First-principles data

YLuSc2Ta4O16 in C2 was studied in HSE06 (remark: doubtful: it includes the strain energy of another functional's geometry), where its energy of mixing from LuScTa2O8 and YScTa2O8 in the C2 structure equals 0.094 meV/atom.